Computed values

Formula	Space group	System	Method	Remark	Result
4H-silicon carbide	#186	oxygen–fluorine complex (O_i–F_C), 4H polytype, charge +1, on the C site with 4 Si at 1.89 Å, atom: O with 2 Si at 1.64 Å and 1 F at 2.07 Å, part of the defect	HSE06 ΔSCF on r2SCAN geometries	such values missed their lab check	O 1s core-level binding energy shift relative to substitutional O on the C site in charge state +2 -2.54 eV
orthorhombic Hf0.5Zr0.5O2(100)/amorphous SiO2 stack	-	O atom (bonded to 2 Hf at 1.97 to 2.64 Å and 1 Zr at 2.03 Å; 2.7 Å from the defect's centre; 3.1 Å into the orthorhombic Hf0.5Zr0.5O2 from the interface) at an O vacancy (charge 0; 5.7 Å into the orthorhombic Hf0.5Zr0.5O2 from the interface) in a stack	r2SCAN ΔSCF on HSE06 geometries	atoms' shifts narrowly missed their lab check; one small model of the interface; the alloy is an ordered stand-in	E_B(O 1s, with defect) − E_B(O 1s, same atom without defect) -0.05 eV
amorphous In-Ga-Zn-O (In:Ga:Zn = 2:3:1)	-	O atom (of a hydroxyl; neighbours In at 2.15 Å (which has 6 O), In at 2.24 Å (6 O), In at 2.39 Å (5 O); H at 0.981 Å; 0.98 Å from the defect) at interstitial H (charge +1; as a hydroxyl; nearest metals Ga at 2.6 Å, In at 2.6 Å, Ga at 2.7 Å, In at 2.8 Å and In at 3.0 Å)	HSE06 ΔSCF on r2SCAN geometries	a learned potential made the glass; without the cell's charged background, about 0.2 eV higher per unit of positive charge	O 1s core-level shift (CLS) from the mean O binding energy in the pristine film 1.44 eV
amorphous In2O3	-	O atom (neighbours In at 2.05 Å (which has 4 O), In at 2.07 Å (5 O), In at 2.08 Å (5 O)), defect-free, quenched sample 2	r2SCAN ΔSCF	not checked against measurements; a learned potential made the glass	O 1s core-level shift (CLS) from the mean O binding energy in the pristine film -0.01 eV
a-InGaZnO4 (cooling rate 270 K/ps)	-	O atom (of a hydroxyl; neighbours In at 2.14 Å (which has 6 O), In at 2.45 Å (6 O); H at 0.970 Å; 0.97 Å from the defect) at interstitial H (charge -1; as a hydroxyl; nearest metals Zn at 2.5 Å, In at 2.7 Å, Ga at 2.9 Å, In at 3.0 Å and In at 3.0 Å)	LAK ΔSCF on r2SCAN geometries	a learned potential made the glass; it may ionize in a larger cell; metals trap two of the electrons, and in HSE06 such forms are almost never as stable as charge +1; without the cell's charged background, about 0.2 eV higher per unit of positive charge	O 1s core-level shift (CLS) from the mean O binding energy in the pristine film 0.64 eV
a-HfO2 between two TiN(001) contacts (5.2 extra O/nm²)	-	O atom (bonded to 1 Ti at 1.89 Å and 2 Hf at 2.06 to 2.26 Å; 1.9 Å into the amorphous HfO2 from the electrode's outer plane) in a stack	PBEsol ΔSCF on r2SCAN geometries	atoms' shifts narrowly missed their lab check; one small model of the interface; the stack has a lower, rebuilt form; the shift's zero is unsure by a few tenths of an eV	ΔE_B(O 1s) relative to the a-HfO2 average taken 3–5.5 Å from the metal electrode 0.00 eV; initial-state term of ΔE_B(O 1s) relative to the mean E_B at 3–5.5 Å from the metal in the a-HfO2 0.51 eV; total minus initial-state O 1s core-level shift (both relative to the mean line in amorphous HfO2 at 3 to 5.5 Å from the metal) -0.51 eV
amorphous In-Ga-Zn-O (In:Ga:Zn = 1:1:2)	-	O atom (neighbours Ga at 1.83 Å (which has 4 O), Zn at 2.16 Å (5 O), Zn at 2.18 Å (5 O), In at 2.19 Å (5 O); 3.35 Å from the defect) at an O vacancy (charge +2; the missing O was bonded to 2 In and 2 Zn; nearest metals Zn at 1.7 Å, In at 2.6 Å, Ga at 3.0 Å, Zn at 3.1 Å and Zn at 3.2 Å)	LAK ΔSCF on r2SCAN geometries	not checked against measurements; a learned potential made the glass; includes a lasting rearrangement of the glass; without the cell's charged background, about 0.2 eV higher per unit of positive charge	O 1s core-level shift (CLS) from the mean O binding energy in the pristine film 0.56 eV
a-HfO2/a-SiO2 stack	-	O atom (bonded to 1 Si at 1.65 Å and 2 Hf at 2.14 to 2.32 Å; 2.3 Å from the defect's centre; 1.2 Å into the amorphous HfO2 from the interface) at an O vacancy (charge +2; 2.7 Å into the amorphous HfO2 from the interface) in a stack	HSE06 ΔSCF	atoms' shifts narrowly missed their lab check; one small model of the interface; includes a wider rearrangement of the stack	E_B(O 1s, with defect) − E_B(O 1s, same atom without defect) 1.22 eV
monoclinic HfO2(001) hydroxylated to 7.6 bridged OH groups/nm²	-	O atom (in C2H3O2; bonded to C, and to Hf of the surface) of reacted acetic acid (split into C2H3O2 (on Hf) and H (on O)), adsorption density 0.95 nm⁻²	PBEsol ΔSCF on r2SCAN+rVV10 geometries	not checked against measurements; other products may be lower	O 1s binding energy shift relative to O bonded to C in gas-phase AcOH -1.43 eV
SiO2-covered Si(110) (model #2)	-	O atom (bonded to 2 Si at 1.61 to 1.62 Å with an angle of 122°; 3.3 Å from the defect's centre; 0.5 Å into the amorphous SiO2 from the interface) at a Si dangling bond (backed by three Si, a centre of the Pb family) (charge 0; spin moment 1 μB; 2.2 Å into the Si from the interface) in a stack	HSE06 ΔSCF	atoms' shifts narrowly missed their lab check; one small model of the interface; the mean of any spin-split line	O 1s binding energy shift relative to the average inside the defect-free amorphous SiO2 -1.06 eV
silanol-terminated SiO2 (α-cristobalite, (101) face) with 4.9 single ≡Si–OH sites per nm²	-	O atom (bonded to C and Sn; accepting an H bond from O; one of 4 alike) of intact adsorbed Sn(OMe)4, adsorption density 0.61 nm⁻²	HSE06 ΔSCF on r2SCAN+rVV10 geometries	not checked against measurements	core-level O 1s binding-energy shift (relative to O bonded to C and Sn in gaseous Sn(OMe)4) -0.49 eV
amorphous In-Ga-Zn oxide (In:Ga:Zn = 1:3:2)	-	O atom (neighbours Ga at 1.83 Å (which has 4 O), Ga at 1.87 Å (4 O), Zn at 1.95 Å (3 O); 3.08 Å from the defect) at interstitial H (charge -1; as H on metal; nearest metals Zn at 1.7 Å, Zn at 1.7 Å, Ga at 2.8 Å, Ga at 3.0 Å and Ga at 3.4 Å)	r2SCAN ΔSCF	not checked against measurements; a learned potential made the glass; usually not the lowest form at this charge; without the cell's charged background, about 0.2 eV higher per unit of positive charge	O 1s core-level shift (CLS) from the mean O binding energy in the pristine film 0.27 eV
amorphous In-Ga-Zn oxide (In:Ga:Zn = 4:2:3)	-	O atom (neighbours In at 2.01 Å (which has 5 O), In at 2.12 Å (6 O), In at 2.20 Å (5 O); 2.64 Å from the defect) at an O vacancy holding one H (charge -1; as H on metal; the missing O was bonded to 2 In and 1 Ga; nearest metals In at 1.9 Å, In at 2.1 Å, Ga at 2.9 Å, In at 3.1 Å and Ga at 3.2 Å)	LAK ΔSCF on r2SCAN geometries	not checked against measurements; a learned potential made the glass; it may ionize in a larger cell; metals trap two of the electrons, and in HSE06 such forms are almost never as stable as charge +1; includes a lasting rearrangement of the glass; without the cell's charged background, about 0.2 eV higher per unit of positive charge	O 1s core-level shift (CLS) from the mean O binding energy in the pristine film -0.62 eV
monoclinic ZrO2(-111) hydroxylated to 4.5 bridged OH groups/nm²	-	O atom (bonded to C, and to Zr of the surface; accepting an H bond from O) of intact adsorbed HCOOH, adsorption density 0.75 nm⁻²	PBEsol ΔSCF on r2SCAN+rVV10 geometries	not checked against measurements; at best metastable, as a reacted form is lower; a bond of the surface opens	O 1s binding energy shift relative to O bonded to C in gas-phase HCOOH -3.11 eV
clean TiN(100) slab	-	O atom (bonded to C, and to Ti of the surface; O-C 1.18 Å, O-surface Ti 2.25 Å; one of 2 alike) of intact adsorbed tricarbonyl(1,3-cyclohexadiene)ruthenium, adsorption density 0.86 nm⁻²	RPBE ΔSCF on r2SCAN+rVV10 geometries	not checked against measurements	core-level O 1s binding-energy shift (relative to O bonded to C in gaseous Ru(chd)(CO)3, after adding the adsorbate-free surface's work function) -3.17 eV
amorphous La2O3 on amorphous SiO2	-	O atom (bonded to 2 Si at 1.63 to 1.68 Å and 1 La at 2.80 Å; 1.4 Å into the amorphous SiO2 from the interface) in a stack	PBEsol ΔSCF on HSE06 geometries	atoms' shifts narrowly missed their lab check; one small model of the interface; includes this model's interface dipole	core-level shift (CLS) of O 1s from its mean binding energy at interior sites of the amorphous La2O3 2.83 eV; initial-state shift ΔE_B of the O 1s level relative to its mean in the interior of the amorphous La2O3 1.25 eV; ΔBE(O 1s) from final-state screening (vs. a-La2O3 interior average) 1.58 eV
In-Ga-O in the amorphous phase (In:Ga at. ratio 1:1)	-	O atom (neighbours Ga at 1.97 Å (which has 5 O), In at 2.13 Å (6 O), In at 2.19 Å (6 O); 2.42 Å from the defect) at interstitial H (charge -1; as H on metal; nearest metals Ga at 1.6 Å, Ga at 2.0 Å, Ga at 2.8 Å, In at 3.2 Å and In at 3.2 Å)	r2SCAN ΔSCF	not checked against measurements; a learned potential made the glass; usually not the lowest form at this charge; without the cell's charged background, about 0.2 eV higher per unit of positive charge	O 1s core-level shift (CLS) from the mean O binding energy in the pristine film -0.39 eV
SiO2 on polar-face GaN	-	O atom (bonded to 1 H at 0.97 Å and 2 Si at 1.78 Å; 1.9 Å from the defect's centre; 2.8 Å into the amorphous SiO2 from the interface at the Ga face (0001) of GaN) at a Ga dangling bond (backed by three N) with added H (charge +2; 1.1 Å into the amorphous SiO2 from the interface at the Ga face (0001) of GaN) in a stack	PBEsol ΔSCF on HSE06 geometries	atoms' shifts narrowly missed their lab check; one small model of the interface; the passivant doesn't stay bonded at the defect; a bond of the stack has broken; the defect has rebonded away from its first site	E_B(O 1s, with defect) − E_B(O 1s, same atom without defect) 4.23 eV; O 1s initial-state shift referenced to the same atom without the defect 3.90 eV; contribution of final-state screening to the oxygen 1s XPS shift compared with the same atom without the defect 0.33 eV
rutile (titania)	-	titanium–oxygen divacancy (v_Ti–v_O), charge -2, atom: O with 3 Ti at 1.77 to 2.05 Å, 4.0 Å from the defect	PBEsol ΔSCF on r2SCAN geometries	such values missed their lab check	binding-energy shift of the O 1s photoemission peak from its position in the defect-free material 0.54 eV
amorphous In-Ga-Zn oxide (In:Ga:Zn = 2:2:1)	-	O atom (neighbours Ga at 1.86 Å (which has 4 O), Zn at 2.01 Å (4 O), In at 2.11 Å (6 O)), defect-free, quenched sample 2	HSE06 ΔSCF on r2SCAN geometries	not checked against measurements; a learned potential made the glass	O 1s core-level shift (CLS) from the mean O binding energy in the pristine film -0.30 eV
SiO2/strained-Si0.75Ge0.25(001) (in-plane lattice constant of Si)	-	O atom (bonded to 2 Si at 1.65 to 1.66 Å with an angle of 149°; 4.1 Å from the defect's centre; 0.2 Å into the Si0.75Ge0.25 from the interface) at interstitial H (charge -1; 0.5 Å into the Si0.75Ge0.25 from the interface) in a stack	r2SCAN ΔSCF on HSE06 geometries	atoms' shifts narrowly missed their lab check; one small model of the interface; the alloy is an ordered stand-in; includes this model's interface dipole	O 1s binding energy shift relative to the average inside the defect-free amorphous SiO2 -1.54 eV
amorphous In-Ga-Zn-O (In:Ga:Zn = 2:1:2)	-	O atom (neighbours Zn at 1.98 Å (which has 4 O), Zn at 2.03 Å (4 O), In at 2.18 Å (6 O), In at 2.23 Å (6 O)), quenched structure 2, no defects	HSE06 ΔSCF on r2SCAN geometries	not checked against measurements; a learned potential made the glass	O 1s core-level shift (CLS) from the mean O binding energy in the pristine film -0.01 eV
amorphous In-Ga-Zn-O (In:Ga:Zn = 5:1:3)	-	O atom (neighbours In at 2.13 Å (which has 6 O), In at 2.25 Å (5 O), In at 2.28 Å (6 O), In at 2.30 Å (6 O)), quenched structure 2, no defects	LAK ΔSCF on r2SCAN geometries	not checked against measurements; a learned potential made the glass	O 1s core-level shift (CLS) from the mean O binding energy in the pristine film -0.59 eV
amorphous In-Ga-Zn-O (In:Ga:Zn = 2:1:3)	-	O atom (neighbours Zn at 2.00 Å (which has 4 O), In at 2.13 Å (5 O), Zn at 2.14 Å (4 O), Zn at 2.14 Å (5 O); 2.81 Å from the defect) at an O vacancy holding one H (charge +1; as H on metal; the missing O was bonded to 2 In and 1 Zn; nearest metals Zn at 1.8 Å, In at 2.0 Å, In at 2.3 Å, In at 3.3 Å and Zn at 3.5 Å)	LAK ΔSCF on r2SCAN geometries	not checked against measurements; a learned potential made the glass; without the cell's charged background, about 0.2 eV higher per unit of positive charge	O 1s core-level shift (CLS) from the mean O binding energy in the pristine film -0.25 eV
Ti3AlC(001)/amorphous HfO2/Ti3AlC(001)	-	O atom (bonded to 3 Hf at 2.13 to 2.25 Å and 1 Ti at 2.31 Å; 2.4 Å into the amorphous HfO2 from the electrode's outer plane) in a stack	r2SCAN ΔSCF	atoms' shifts narrowly missed their lab check; one small model of the interface; the stack's own moments are left out; the shift's zero is unsure by a few tenths of an eV	ΔE_B(O 1s) relative to the a-HfO2 average taken 3–5.5 Å from the metal electrode -0.09 eV
a-HfO2/a-In2O3 stack	-	O atom (bonded to 1 H at 0.98 Å and 2 In at 2.05 to 2.15 Å; bonded to the added H; 2.9 Å into the amorphous In2O3 from the interface) at an O vacancy with added 2 H (charge +4; 0.3 Å into the amorphous In2O3 from the interface) in a stack	PBEsol ΔSCF on HSE06 geometries	atoms' shifts narrowly missed their lab check; one small model of the interface; includes a wider rearrangement of the stack; atoms move off their sites; the passivant doesn't stay bonded at the defect	E_B(O 1s, with defect) − E_B(O 1s, same atom without defect) 2.44 eV; O 1s initial-state shift referenced to the same atom without the defect 1.57 eV; contribution of final-state screening to the oxygen 1s XPS shift compared with the same atom without the defect 0.87 eV
Hf0.5Zr0.5O2/SiO2/Si(001)	-	O atom (bonded to 2 Si at 1.59 to 1.67 Å with an angle of 139°; 3.5 Å from the defect's centre; 0.8 Å into the amorphous SiO2 from the Si/SiO2 interface at the channel's lower face) at a Si dangling bond (backed by three Si) (charge -1; 0.4 Å into the Si from the Si/SiO2 interface at the channel's lower face) in a stack	PBEsol ΔSCF on HSE06 geometries	atoms' shifts narrowly missed their lab check; one small model of the interface	E_B(O 1s, with defect) − E_B(O 1s, same atom without defect) -0.40 eV; O 1s initial-state shift referenced to the same atom without the defect -0.38 eV; contribution of final-state screening to the oxygen 1s XPS shift compared with the same atom without the defect -0.02 eV
Si(100)-(2×1):H,NH2 with one of each on every dimer and all NH2 along the same edge of the row	-	O atom (in Cl2MoO; bonded to Mo) of reacted MoO2Cl2 (split into Cl2MoO (on N) and O (on Si)), adsorption density 0.85 nm⁻²	HSE06 ΔSCF on r2SCAN+rVV10 geometries	not checked against measurements; other products may be lower	O 1s binding energy shift relative to O bonded to Mo in gas-phase MoO2Cl2 -3.76 eV
sapphire (aluminum oxide)	-	oxygen–gallium complex (O_i–Ga_Al), charge -2, atom: O with 4 Al at 1.87 to 1.92 Å and 4 O at 2.14 to 2.43 Å, part of the defect	PBEsol ΔSCF on r2SCAN geometries	such values missed their lab check	binding-energy shift of the O 1s photoemission peak from its position in the defect-free material -2.02 eV
amorphous In-Ga-Zn-O (In:Ga:Zn = 3:1:1)	-	O atom (neighbours Ga at 1.86 Å (which has 5 O), Ga at 1.90 Å (4 O), In at 2.05 Å (5 O); 2.48 Å from the defect) at an O vacancy holding one H (charge +1; as H on metal; the missing O was bonded to 3 In and 1 Ga; nearest metals Ga at 1.7 Å, In at 2.3 Å, In at 2.6 Å, In at 2.7 Å and In at 3.3 Å)	HSE06 ΔSCF on r2SCAN geometries	not checked against measurements; a learned potential made the glass; without the cell's charged background, about 0.2 eV higher per unit of positive charge	O 1s core-level shift (CLS) from the mean O binding energy in the pristine film -0.03 eV
In-Ga-O in the amorphous phase (In:Ga at. ratio 1:2)	-	O atom (neighbours Ga at 1.92 Å (which has 4 O), In at 2.05 Å (5 O), In at 2.14 Å (6 O)), quenched structure 2, no defects	HSE06 ΔSCF on r2SCAN geometries	not checked against measurements; a learned potential made the glass	O 1s core-level shift (CLS) from the mean O binding energy in the pristine film -0.64 eV
a-HfO2/a-InGa3Zn2O8 stack	-	O atom (bonded to 2 Ga at 1.90 to 2.06 Å, 1 Hf at 2.17 Å and 1 In at 2.29 Å; 0.9 Å into the amorphous InGa3Zn2O8 from the interface) in a stack	HSE06 ΔSCF	atoms' shifts narrowly missed their lab check; one small model of the interface	core-level shift (CLS) of O 1s from its mean binding energy at interior sites of the amorphous InGa3Zn2O8 0.36 eV